DFT results

According to DD-PBE0 on HSE06 geometries, a pair made of a substitutional iron impurity at the gallium site and an interstitial hydrogen atom in β-Ga2O3 [C2/m, no. 12] (charge +1, spin 5/2, on the Ga site with 6 O at a mean 2.00 Å, about Cs symmetry, nucleus: Ga with 4 O at 1.83 to 1.85 Å, 3.31 Å from the atom with the most spin, mean of 2 alike) (remark: the isotropic part lacks core polarization) has an isotropic hyperfine parameter a(⁶⁹Ga) of 5.71 MHz and a b(⁶⁹Ga) (axial hf term, A∥ = a + 2b) of 0.84 MHz.

According to DD-PBE0 on HSE06 geometries, a pair made of a substitutional boron impurity at the gallium site and a nitrogen self-interstitial in GaN (charge 0, spin 1/2, about Cs symmetry, nucleus: Ga with 4 N at 1.91 to 1.95 Å, 3.64 Å from the atom with the most spin, mean of 2 alike) (remark: the isotropic part lacks core polarization) has an isotropic hyperfine parameter a(⁶⁹Ga) of 13.2 MHz and a b(⁶⁹Ga) (axial hf term, A∥ = a + 2b) of 1.11 MHz.

At the r2SCAN on HSE06 geometries level, a pair made of a substitutional aluminum impurity at the gallium site and an interstitial fluorine atom in InGaZnO4 [P2/m, no. 10] (Ga and Zn ordered in rows, charge 0, spin 1/2, about C1 symmetry, nucleus: Ga with 4 O at 1.83 to 1.87 Å, 1.83 Å from the atom with the most spin) (remark: the isotropic part lacks core polarization; in a test radical the isotropic part was over 25% off the all-electron value) shows an isotropic hyperfine parameter a(⁶⁹Ga) of -82.0 MHz and a b(⁶⁹Ga) (axial hf term, A∥ = a + 2b) of -0.97 MHz.

At the r2SCAN on HSE06 geometries level, an arsenic antisite on the gallium site in GaAs (charge +1, spin 1/2, about Td symmetry, nucleus: Ga with 4 As at 2.44 to 2.47 Å, 2.47 Å from the atom with the most spin, mean of 12 alike) (remark: the isotropic part lacks core polarization; in a test radical the isotropic part was over 25% off the all-electron value) shows an isotropic hyperfine parameter a(⁶⁹Ga) of -11.3 MHz and a b(⁶⁹Ga) (axial hf term, A∥ = a + 2b) of 0.53 MHz.

According to DD-PBE0 on HSE06 geometries, a gallium vacancy in GaP (charge -1, spin 1, about C3v symmetry, nucleus: Ga with 4 P at 2.34 to 2.37 Å, 2.34 Å from the atom with the most spin, mean of 3 alike) (remark: the isotropic part lacks core polarization) has an isotropic hyperfine parameter a(⁶⁹Ga) of -18.4 MHz and a b(⁶⁹Ga) (axial hf term, A∥ = a + 2b) of 0.90 MHz.